Simulation summary

formula; symmetry; system; theory; remark; surface energy per unit area [J/m^2]
Mo4Rh5Zn; P4/mmm; (101) surface, 8.1 Å film; HISS; doubtful: it includes the strain energy of another functional's geometry; 3.02
YAgSSe; P21; (100) surface, 12.5 Å film; r2SCAN; -; 0.56
Ca3WN3; P63/m; (0001) surface, 10.0 Å film; LDA; doubtful: it includes the strain energy of another functional's geometry; 0.90
Au2SnBi; Pmmn; (100) surface, 4.4 Å film; r2SCAN; -; 0.54